{"compound": "TaCaBaN3", "space_group": "Cmcm", "system": "n-type carriers", "method": "HSE06+SOC", "900 K Seebeck coefficient when doped to 1e+18 carriers per cubic centimeter [μV K⁻¹]": -630, "900 K Seebeck coefficient when doped to 1e+19 carriers per cubic centimeter [μV K⁻¹]": -433, "900 K Seebeck coefficient when doped to 1e+20 carriers per cubic centimeter [μV K⁻¹]": -245, "900 K Seebeck coefficient when doped to 1e+21 carriers per cubic centimeter [μV K⁻¹]": -115}
{"compound": "Pt6TiY", "space_group": "P4/mmm", "method": "PBEsol+SOC", "(1/ρ)(dρ/dT) at 300 K [% per K]": 0.35, "specific electrical resistance at 77 K [uOhm cm]": 3.9, "8 nm wire resistivity at 300 K along the best of three axes [uOhm cm]": 34, "current-weighted MFP at 300 K [nm]": 12, "Drude relaxation time at 300 K [fs]": 22, "Wiedemann–Franz estimate of κe at T = 300 K [W m-1 K-1]": 34}
{"compound": "GaInZnTeS3", "space_group": "P1", "method": "r2SCAN+rVV10", "remark": "without LO-TO splitting", "maximum zone-center phonon frequency (no LO-TO splitting) [cm⁻¹]": 341}
{"compound": "AgBa2Si3", "space_group": "Fddd", "method": "r2SCAN+SOC", "remark": "The undoped crystal's own electrons and holes change the coefficient by 10 μV/K or more up to 10¹⁹ per cm³ at 300 K, up to 10²⁰ at 600 K and up to 10²¹ at 900 K, and the second set's often at heavier doping and lower temperature too. Those values, of which some even have their sign reversed, hang on the gap, and on giving electrons and holes the same relaxation time. r2SCAN usually makes a gap too narrow. HSE06 gives these bands a gap of 0.17 eV", "equilibrium electron-hole pair density of the undoped crystal at 300 K [per cm³]": 9.5e+18, "equilibrium electron-hole pair density of the undoped crystal at 600 K [per cm³]": 7.3e+19, "equilibrium electron-hole pair density of the undoped crystal at 900 K [per cm³]": 1.9e+20}
{"compound": "BaSrTi2O6 (BST50)", "space_group": "I4mm", "system": "valence-band holes", "method": "HSE06+SOC", "600 K Seebeck coefficient when doped to 1e+18 carriers per cubic centimeter [μV K⁻¹]": 724, "600 K Seebeck coefficient when doped to 1e+19 carriers per cubic centimeter [μV K⁻¹]": 526, "600 K Seebeck coefficient when doped to 1e+20 carriers per cubic centimeter [μV K⁻¹]": 330, "600 K Seebeck coefficient when doped to 1e+21 carriers per cubic centimeter [μV K⁻¹]": 158}
{"compound": "ZnCaSrSbAs", "space_group": "Cmc21", "method": "r2SCAN and r2SCAN+rVV10", "static dielectric constant": 16.4}
{"compound": "Sr2InReO6", "space_group": "P21/c", "method": "PBEsol+U", "strongest IR peak position [cm⁻¹]": 585, "IR intensity of the most intense mode [km/mol]": 1679, "total infrared absorption intensity [km/mol]": 9886, "largest ωLO among the polar modes [cm⁻¹]": 688}
{"compound": "SnZn2SiAs4", "space_group": "I-4", "system": "valence-band holes", "method": "HSE06+SOC", "max. power factor/τ (T = 300 K) [×10¹⁰ W/(m K² s)]": 8.5, "max. power factor/τ (T = 600 K) [×10¹⁰ W/(m K² s)]": 31, "max. power factor/τ (T = 900 K) [×10¹⁰ W/(m K² s)]": 60}
{"compound": "In2AsP", "space_group": "I-42d", "method": "r2SCAN+rVV10 and r2SCAN", "strongest IR peak position [cm⁻¹]": 299, "IR intensity of the most intense mode [km/mol]": 416, "total infrared absorption intensity [km/mol]": 1295, "largest ωLO among the polar modes [cm⁻¹]": 334}
{"compound": "gamma-germanium selenide", "space_group": "P63mc", "system": "T = 300 K", "method": "r2SCAN+rVV10", "median group velocity of heat-carrying phonons along the direction of lowest thermal conductivity [km s⁻¹]": 1.3, "median τ of heat-carrying phonons along the direction of lowest κ [ps]": 59}
{"compound": "TiVO4", "space_group": "C2/m", "method": "r2SCAN+U", "Ti a-axis RMS displacement at 298 K [Å]": 0.063, "rms vibrational amplitude of Ti in the b direction at 298 K [Å]": 0.065, "rms displacement of Ti along c at 298 K [Å]": 0.071, "V a-axis RMS displacement at 298 K [Å]": 0.063, "rms vibrational amplitude of V in the b direction at 298 K [Å]": 0.060, "rms displacement of V along c at 298 K [Å]": 0.061}
{"compound": "BaMg2P2", "space_group": "P-3m1", "system": "holes", "method": "r2SCAN+SOC", "300 K Seebeck coefficient when doped to 1e+18 carriers per cubic centimeter [μV K⁻¹]": 563, "300 K Seebeck coefficient when doped to 1e+19 carriers per cubic centimeter [μV K⁻¹]": 367, "300 K Seebeck coefficient when doped to 1e+20 carriers per cubic centimeter [μV K⁻¹]": 191, "300 K Seebeck coefficient when doped to 1e+21 carriers per cubic centimeter [μV K⁻¹]": 66}
{"compound": "SiSe2", "space_group": "I4/mcm", "method": "r2SCAN and r2SCAN+rVV10", "largest ωLO among the polar modes [cm⁻¹]": 468}
{"compound": "Zn2MgP2", "space_group": "P-3m1", "system": "n-type carriers", "method": "r2SCAN+SOC", "remark": "The undoped crystal's own electrons and holes change the coefficient by 10 μV/K or more up to 10¹⁸ per cm³ at 900 K, and the second set's often at heavier doping and lower temperature too. Those values hang on the gap, and on giving electrons and holes the same relaxation time. r2SCAN usually makes a gap too narrow. HSE06 gives these bands a gap of 1.22 eV", "300 K Seebeck coefficient when doped to 1e+18 carriers per cubic centimeter [μV K⁻¹]": -473, "300 K Seebeck coefficient when doped to 1e+19 carriers per cubic centimeter [μV K⁻¹]": -279, "300 K Seebeck coefficient when doped to 1e+20 carriers per cubic centimeter [μV K⁻¹]": -114, "300 K Seebeck coefficient when doped to 1e+21 carriers per cubic centimeter [μV K⁻¹]": -40}
{"compound": "SnPbTe2", "space_group": "R3m", "system": "T = 300 K", "method": "r2SCAN+rVV10", "median phonon MFP for thermal transport [nm]": 11, "median group velocity of heat-carrying phonons [km s⁻¹]": 1.2, "median lifetime of heat-carrying phonons [ps]": 9.2}
{"compound": "ottemannite tin sesquisulfide", "space_group": "Pnma", "method": "r2SCAN+SOC", "remark": "The undoped crystal's own electrons and holes change the coefficient by 10 μV/K or more up to 10¹⁹ per cm³ at 900 K, and the second set's often at heavier doping and lower temperature too. Those values hang on the gap, and on giving electrons and holes the same relaxation time. r2SCAN usually makes a gap too narrow. HSE06 gives these bands a gap of 1.24 eV", "relaxation-time-normalized electrical conductivity of the undoped crystal parallel to the a axis at 600 K [×10¹⁸ per Ω m s]": 0.0035, "relaxation-time-normalized electrical conductivity of the undoped crystal parallel to the a axis at 900 K [×10¹⁸ per Ω m s]": 0.086, "undoped electrical conductivity over relaxation time along the b axis at 600 K [×10¹⁸ per Ω m s]": 0.0049, "undoped electrical conductivity over relaxation time along the b axis at 900 K [×10¹⁸ per Ω m s]": 0.13, "intrinsic σ/τ along c at 600 K [×10¹⁸ per Ω m s]": 0.0036, "intrinsic σ/τ along c at 900 K [×10¹⁸ per Ω m s]": 0.080}